O vacancy close to the Ge(001)/HfO2 interface, 1.1 Å into the amorphous HfO2 from interface 2, the lower (001) face of Ge against HfO2, at a site bonded to 1 Ge + 1 Hf by HSE (remark: one site in one model; one charge is only metastable; this method missed its lab check) => E − Ev of Ge for the vertical -2 → -1 transition 1.13 eV, lattice relaxation energy following the vertical -2 → -1 transition 0.26 eV, ΔQ (-1/-2) 4.5 amu^½ Å